Calculations on Mo_Si–Si_i complex in MoSi2 (space group I4/mmm, tetragonal) (lowest-energy structure identified) with RPBE + dilute-defect thermodynamics (remark: not checked against measurements; may not be converged with the cell's size) yield an effective formation energy at 300 °C in the stoichiometric crystal of 8.25 eV, an apparent defect formation energy at 300 °C, 0.2 at.% excess Mo of 5.01 eV and an apparent defect formation energy at 300 °C, 0.2 at.% excess Si of 10.36 eV.